Computed values

a threefold-coordinated Si with two O and one Si neighbours and an unpaired dangling bond, near the SiO2/Si(110) interface (1.4 Å into the amorphous SiO2 from interface 1, total charge 0, reaction: Si-Cl + H2O → Si-OH + HCl) was studied in RPBE (remark: one path at one site in one model; a higher saddle may be missing; not checked against measurements), where its transition-state energy E_TS referenced to the isolated neutral passivated dangling bond and H2O(g) equals 1.40 eV.